First-principles data

According to HSE06 on r²SCAN geometries, an O atom (bonded to 1 In and 2 Ga; 3.25 Å from the defect) at an O vacancy (charge 0; the missing O was bonded to 1 In and 2 Ga; nearest metals Ga at 1.5 Å, In at 1.9 Å, Ga at 2.2 Å, Ga at 3.4 Å and Ga at 3.5 Å) in amorphous multicomponent oxide with In, Ga and Zn cations in a mole ratio of 3:2:1 (remark: such values missed their lab check; a learned potential made the glass) has a nuclear quadrupole coupling constant C_Q of ¹⁷O of 5.24 MHz.
According to HSE06 on r²SCAN geometries, an O atom (bonded to 3 In and 1 Ga at 2.06 to 2.24 Å) in amorphous In-Ga oxide (In:Ga = 2:1) (defect-free, quenched sample 4) (remark: such values missed their lab check; a learned potential made the glass) has a nuclear quadrupole coupling constant C_Q of ¹⁷O of -2.06 MHz.
At the LAK on r²SCAN geometries level, an O atom (bonded to 4 Zn; 2.61 Å from the defect) at interstitial H (charge -1; as a hydroxyl; nearest metals Zn at 2.2 Å, Zn at 2.4 Å, Ga at 2.4 Å, Zn at 2.7 Å and Zn at 2.8 Å) in amorphous multicomponent oxide with In, Ga and Zn cations in a mole ratio of 1:3:6 (remark: such values missed their lab check; a learned potential made the glass; metals trap two of the electrons, and in HSE06 such forms are almost never as stable as charge +1; includes a lasting rearrangement of the glass) shows a nuclear quadrupole coupling constant C_Q of ¹⁷O of -2.63 MHz.
According to r2SCAN, an O atom (bonded to 1 In and 2 Ga; 3.10 Å from the defect) at interstitial H (charge -1; as a hydroxyl; nearest metals Ga at 2.5 Å, In at 2.7 Å, Ga at 2.7 Å, Ga at 2.9 Å and Ga at 2.9 Å) in amorphous In-Ga oxide (In:Ga = 1:5) (remark: such values missed their lab check; a learned potential made the glass; metals trap two of the electrons, and in HSE06 such forms are almost never as stable as charge +1) has a nuclear quadrupole coupling constant C_Q of ¹⁷O of 4.95 MHz and an asymmetry parameter η of the electric field gradient tensor of 0.42.
At the LAK on r²SCAN geometries level, an O atom (bonded to 1 Ga and 2 Zn; to 1 Ga and 3 Zn without the defect; 3.38 Å from the defect) at an O vacancy holding two H (charge +2; as one H on metal and a hydroxyl; the missing O was bonded to 2 Ga and 1 Zn; nearest metals Ga at 1.7 Å, Ga at 1.9 Å, Zn at 2.3 Å, Zn at 2.7 Å and Ga at 3.4 Å) in amorphous Ga-Zn oxide (Ga:Zn = 1:1) (remark: such values missed their lab check; a learned potential made the glass) shows a nuclear quadrupole coupling constant C_Q of ¹⁷O of 4.33 MHz.
At the HSE06 on r²SCAN geometries level, an O atom (bonded to 3 In; 3.56 Å from the defect) at an O vacancy with one H 2.8 Å away (charge -1; as H on metal; the missing O was bonded to 4 In; the metals nearest to the vacant site are In at 1.8 Å, In at 2.1 Å, In at 2.1 Å, In at 2.6 Å and In at 3.7 Å) in a-In2O3 (remark: such values missed their lab check; a learned potential made the glass; it may ionize in a larger cell; metals trap two of the electrons, and in HSE06 such forms are almost never as stable as charge +1) shows a nuclear quadrupole coupling constant C_Q of ¹⁷O of 4.83 MHz.
At the HSE06 on r²SCAN geometries level, an O atom (bonded to 4 In at 2.10 to 2.45 Å) in amorphous multicomponent oxide with In, Ga and Zn cations in a mole ratio of 10:1:1 (sample 6, generated by quenching, no defect introduced) (remark: such values missed their lab check; a learned potential made the glass) shows a nuclear quadrupole coupling constant C_Q of ¹⁷O of 2.58 MHz.
At the HSE06 on r²SCAN geometries level, an O atom (bonded to 2 In and 1 Ga at 1.86 to 2.09 Å) in amorphous In-Ga-Zn oxide (In:Ga:Zn = 1:1:2) (defect-free, quenched sample 8) (remark: such values missed their lab check; a learned potential made the glass) shows a nuclear quadrupole coupling constant C_Q of ¹⁷O of 5.78 MHz.
According to HSE06 on r²SCAN geometries, an O atom (bonded to 2 Ga and 1 Zn; to 1 Ga and 2 Zn without the defect; 2.79 Å from the defect) at interstitial H (charge -1; as H on metal; nearest metals Ga at 1.5 Å, Ga at 2.6 Å, Zn at 2.9 Å, Zn at 3.0 Å and Ga at 3.1 Å) in amorphous Ga-Zn oxide (Ga:Zn = 1:2) (remark: such values missed their lab check; a learned potential made the glass; usually not the lowest form at this charge; includes a lasting rearrangement of the glass) has a nuclear quadrupole coupling constant C_Q of ¹⁷O of 5.17 MHz.
According to HSE06 on r²SCAN geometries, an O atom (bonded to 2 In and 1 Zn; 2.92 Å from the defect) at an O vacancy holding two H (charge 0; as two H on metals; the missing O was bonded to 1 In, 1 Ga and 1 Zn; nearest metals Ga at 1.7 Å, Zn at 2.1 Å, In at 2.2 Å, Zn at 3.4 Å and Ga at 3.5 Å) in amorphous multicomponent oxide with In, Ga and Zn cations in a mole ratio of 2:1:2 (remark: such values missed their lab check; a learned potential made the glass) has a nuclear quadrupole coupling constant C_Q of ¹⁷O of 5.94 MHz.
According to HSE06 on r²SCAN geometries, an O atom (bonded to 3 In and 1 Zn at 2.03 to 2.19 Å) in a-InZnO (In:Zn = 2:1) (sample 6, generated by quenching, no defect introduced) (remark: such values missed their lab check; a learned potential made the glass) has a nuclear quadrupole coupling constant C_Q of ¹⁷O of 1.36 MHz.
At the r2SCAN level, an O atom (bonded to 1 In, 1 Ga and 2 Zn; 3.75 Å from the defect) at interstitial H (charge +1; as a hydroxyl; nearest metals Ga at 2.3 Å, Ga at 2.4 Å, Zn at 2.5 Å, Zn at 2.9 Å and Ga at 3.1 Å) in amorphous multicomponent oxide with In, Ga and Zn cations in a mole ratio of 1:3:2 (remark: such values missed their lab check; a learned potential made the glass; includes a lasting rearrangement of the glass) shows a nuclear quadrupole coupling constant C_Q of ¹⁷O of 2.53 MHz and an asymmetry parameter η of the electric field gradient tensor of 0.62.